formula; symmetry; theory; S-wave velocity of the polycrystalline material [km s⁻¹]; Debye temperature from elastic constants [K]
orthorhombic FeCuB2; Imm2; PBEsol; 2.964; 480.7
monoclinic Cd3HgZn2Se6; Cm; PET-OMAD-S (machine-learned potential); 1.725; 194.2
orthorhombic ordered Ta0.5Nb0.5Ru; Imma; PET-OMAD-S (machine-learned potential); 2.099; 283.7
tetragonal LaYV2O8; I-4m2; PBEsol; 3.031; 420.6
InAlP2; Pmm2; r2SCAN; 3.381; 394.5
monoclinic PbZn3SSe3; Cm; PBEsol; 1.601; 185.7
Zn2Cd2SSeTe2; Fmm2; revPBE0; 1.964; 214.2
monoclinic ordered AgAlS1.5Se0.5; C2; PBEsol; 2.149; 259.6
monoclinic ScIn4GaN6; C2/m; PBEsol; 3.612; 525.2
HfZr3Ir4As4; P-43m; BEEF-vdW; 2.298; 285.1
NiRhSi4; P4/mmm; PBEsol; 3.029; 422.4
orthorhombic WRhO4; Cmmm; PBEsol; 3.357; 507.4
monoclinic ordered Cd0.5Zn0.5Se0.75Te0.25; C2; r2SCAN; 1.935; 215.2
monoclinic Li2ZnSnSeTe3; Cm; PBEsol; 1.585; 173.1
Sn3PbS2Se2; C2/m; PBEsol; 2.234; 251.4
monoclinic NaTlZnS2; C2/m; PBEsol; 1.389; 162.2
Ta3W6Nb2Mo; Immm; PET-OMat-S (machine-learned potential); 2.265; 295.5
BaCoNiAs2; I-4m2; PBEsol; 2.070; 258.6
monoclinic La3YPSbBi2; Pm; PET-MAD-S 1.6 (machine-learned potential); 2.074; 214.6
tetragonal Ir4Pt2NiRhAl4; I4mm; PET-OMat-S (machine-learned potential); 2.482; 343.8
monoclinic ordered Ta0.75Nb0.25As0.5P0.5; Cm; PET-MAD-S 1.6 (machine-learned potential); 3.096; 400.8
Ac3LuO6; Cm; HSE06; 1.990; 255.4
monoclinic ordered Ba1.5Sr0.5Au2Sn; C2; SevenNet-l3i5 (machine-learned potential); 1.161; 123.5
orthorhombic Ga3P2Sb; Imm2; PBEsol; 3.025; 353.4
B2NP; P-4m2; vdW-DF2; 7.850; 1234
monoclinic K2H2SSe; Pm; PBEsol; 1.479; 172.6
orthorhombic NbNi3; Fmmm; PBEsol; 3.250; 474.5
tetragonal ordered Ta2.5Nb0.5Ru; I4/mmm; PET-OMAD-S (machine-learned potential); 2.239; 294.0
tetragonal ordered Rb0.25K0.75AgSe; I4mm; PBEsol; 1.637; 184.5
orthorhombic ordered YSc0.5In0.5N2; Pmmm; PBEsol; 4.388; 612.2
Na2TeBr4I2; C2/m; PBEsol; 1.048; 109.1
cubic ordered Al0.25In0.75Te; Pm-3m; PET-OMAD-S (machine-learned potential); 1.715; 188.4